Simulation summary

RPBE//rev-vdW-DF2 predicts that flake-C10 adsorbed on Ru(10-15) (flake-C10: two fused rings of six bare carbon atoms) (remark: the same calculation in rev-vdW-DF2 missed its lab check) has a formation energy referenced to gas-phase CH4 and H2 of 18.30 eV.